- La3BO3N2 in Pnma, no. 62: r²SCAN with HSE06 band edges n-type doping limit (E_CBM − EF) -0.17 eV
- Al2Ge2O7 in C2/c, no. 15: r²SCAN with HSE06 band edges (remark: only lower bounds) n-type doping limit (E_CBM − EF) 1.07 eV
- ZnZrNb2O8 in P2: r²SCAN with HSE06 band edges n-type doping limit (E_CBM − EF) 0.82 eV
- SrLaSbTe in R3m: r²SCAN+rVV10 with HSE06 band edges n-type doping limit (E_CBM − EF) -0.26 eV